Simulation summary

When tetragonal Mn₂Fe₅Ni₇ (space group P4/mmm, #123) is calculated with r2SCAN, the density of states within about 0.4 eV of the Fermi level is 0.590 states/eV per atom, the spin polarisation near the Fermi level is -38.20 % and the largest spin moment on one atom is 3.417 μB.

We ran r2SCAN on Al substituting for As (site 2 of 3) in La2Co3CuAs4 (space group P-4m2) (5% Al) and found that its density of states within about 0.4 eV of the Fermi level is 0.432 states/eV per atom, its spin polarisation near the Fermi level is -5.74 %, its net spin moment of the cell is 6.733 μB and its largest spin moment on one atom is 1.675 μB.

We ran r2SCAN on Ag at the Zn position in hexagonal LaPt₂Zn₃ (space group P6/mmm, #191) (sublattice concentration 1/18) and found that its density of states within about 0.4 eV of the Fermi level is 0.435 states/eV per atom.

When trigonal Pt₂In₃ (space group P3̄m1, #164) is calculated with r2SCAN, the density of states within about 0.4 eV of the Fermi level is 0.218 states/eV per atom.

When a neutral Y-on-In antisite defect (site 3 of 3) in orthorhombic Y₂AuIn₈ (space group Cmmm, #65) (periodic cell with 33 atoms) is calculated with HSE06, the density of states within about 0.4 eV of the Fermi level is 0.357 states/eV per atom.

We ran LDA on orthorhombic CaScHf₂N₄ (space group Imma, #74) and found that its density of states within about 0.4 eV of the Fermi level is 0.162 states/eV per atom.

We ran HSE06 on triclinic Y₆SbP₂Se₃ (space group P1̄, #2) and found that its density of states within about 0.4 eV of the Fermi level is 0.274 states/eV per atom.

We ran vdW-DF2 on trigonal Ca₂Ni₃CuSi₂ (space group P3m1, #156) and found that its density of states within about 0.4 eV of the Fermi level is 0.509 states/eV per atom.

When Co at the Ir position in tetragonal LaIrSiP (space group P4/nmm, #129) (sublattice concentration 1/8) is calculated with r2SCAN, the density of states within about 0.4 eV of the Fermi level is 0.344 states/eV per atom.

We ran vdW-DF2 on orthorhombic ScNiZnAl (space group Imm2, #44) and found that its density of states within about 0.4 eV of the Fermi level is 0.516 states/eV per atom.

We ran N12 on Zr at a substitutional site in A7 Sb (sublattice concentration 1/54) and found that its density of states within about 0.4 eV of the Fermi level is 0.295 states/eV per atom.

When P substituting for Te (site 1 of 2) in NbMo3Se6Te2 (space group P3m1) (1 in 8) is calculated with r²SCAN-L, the density of states within about 0.4 eV of the Fermi level is 0.381 states/eV per atom.

When a neutral In interstitial in Au4In2Sb (space group P21/m) (28-atom cell) is calculated with HSE06, the density of states within about 0.4 eV of the Fermi level is 0.333 states/eV per atom.

We ran HSE06 on Al at the Zn position (6-fold site) in triclinic ZrNiZn₃ (space group P1̄, #2) (sublattice concentration 1/18) and found that its density of states within about 0.4 eV of the Fermi level is 0.422 states/eV per atom.

When a neutral Sn-on-Cr antisite defect in hexagonal CrSnO₂ (space group P6₃/mmc, #194) (periodic cell with 32 atoms) is calculated with r2SCAN, the density of states within about 0.4 eV of the Fermi level is 0.116 states/eV per atom, the spin polarisation near the Fermi level is 3.98 %, the net spin moment of the cell is 20.86 μB and the largest spin moment on one atom is 2.621 μB.

We ran LDA on ω-Ti and found that its density of states within about 0.4 eV of the Fermi level is 1.210 states/eV per atom.

We ran r2SCAN on CoNi3Cu3 (space group Imm2) and found that its density of states within about 0.4 eV of the Fermi level is 0.942 states/eV per atom, its spin polarisation near the Fermi level is -55.43 % and its largest spin moment on one atom is 1.927 μB.

We ran PBEsol on tetragonal CrRh₂Sn (space group I4/mmm, #139) and found that its density of states within about 0.4 eV of the Fermi level is 0.567 states/eV per atom and its largest spin moment on one atom is 2.701 μB.

We ran PBEsol on Sn at the Al position in rhombohedral Ti₂AgAl₃ (space group R3̄m, #166) (sublattice concentration 1/12) and found that its density of states within about 0.4 eV of the Fermi level is 0.843 states/eV per atom, its net spin moment of the cell is 0.000 μB and its largest spin moment on one atom is 0.000 μB.

We ran HSE06 on Pt at the Cu position in rhombohedral Nb₃Mo₃CuAl (space group R3, #146) (sublattice concentration 1/4) and found that its density of states within about 0.4 eV of the Fermi level is 0.738 states/eV per atom.

When a neutral Al-on-Ti antisite defect in hexagonal Ti₃Ir₂NiAl₃ (space group P6̄2m, #189) (periodic cell with 27 atoms) is calculated with r2SCAN (remark: doubtful: the average over energy may be far from the value at the Fermi level itself, and can even change the other way), the density of states within about 0.4 eV of the Fermi level is 0.412 states/eV per atom.

When trigonal Hf₃Ti₃Ge₂Si (space group P31m, #157) is calculated with r2SCAN, the density of states within about 0.4 eV of the Fermi level is 0.556 states/eV per atom.

We ran BLYP on MgCu5 (space group F-43m) and found that its density of states within about 0.4 eV of the Fermi level is 0.320 states/eV per atom.

When a neutral Cu vacancy (4-fold site) in La3Cu4P4 (space group Immm) (33-atom cell) is calculated with r2SCAN, the density of states within about 0.4 eV of the Fermi level is 0.369 states/eV per atom.

When Sn2Si6C7Ge (space group Cm) is calculated with MS-PBEl, the density of states within about 0.4 eV of the Fermi level is 0.065 states/eV per atom.

When Ir3Cu (space group P4/mmm) is calculated with LDA, the density of states within about 0.4 eV of the Fermi level is 0.814 states/eV per atom.

When a neutral missing Ca atom (site 2 of 2) in hexagonal CaPtAs (space group P6̄m2, #187) (periodic cell with 36 atoms) is calculated with HSE06 (remark: doubtful), the density of states within about 0.4 eV of the Fermi level is 0.372 states/eV per atom.

When Co at the W position in δ-WN (sublattice concentration 1/18) is calculated with r2SCAN, the density of states within about 0.4 eV of the Fermi level is 0.444 states/eV per atom.

We ran optB88-vdW on Hf at the La position (14-fold site) in rhombohedral La₃Ir₂ (space group R3̄, #148) (sublattice concentration 1/18) and found that its density of states within about 0.4 eV of the Fermi level is 0.822 states/eV per atom.

When Sn at the Ga position in rhombohedral Fe₃Ga₂ (space group R3̄m, #166) (sublattice concentration 1/14) is calculated with r2SCAN, the density of states within about 0.4 eV of the Fermi level is 0.483 states/eV per atom, the spin polarisation near the Fermi level is -41.85 %, the net spin moment of the cell is 52.35 μB and the largest spin moment on one atom is 2.752 μB.

We ran HSE12s on a neutral As interstitial in La2Pd4GeAs3 (space group P-4m2) (30-atom cell) and found that its density of states within about 0.4 eV of the Fermi level is 0.325 states/eV per atom.

When Pd3Cu5 (space group Cmmm) is calculated with PBEsol, the density of states within about 0.4 eV of the Fermi level is 0.551 states/eV per atom.